Simulation summary

crystal, space group, method, mean atomic volume [A^3/atom]
MgTiPt6, P4/mmm, DFT (PBEsol), 14.8
Ti3Ir2NiAl3, P-62m, DFT (PBEsol), 14.5